Calculated properties

r2SCAN+rVV10 predicts that Ga4P2AsSb (Cm) (+2.25% shear strain between [100] and [010]) has a calculated bandgap of 0.20 eV. optB86b-vdW gives ReAsF (P-6m2) a calculated bandgap of 0.00 eV. HSEsol gives Ca₃SnO (Pm-3m) (on the lattice of Sr3SnO) a calculated bandgap of 0.63 eV. LAK gives rock salt TaC (Fm-3m) (-1.5% uniaxial strain along [111]) a calculated bandgap of 0.00 eV.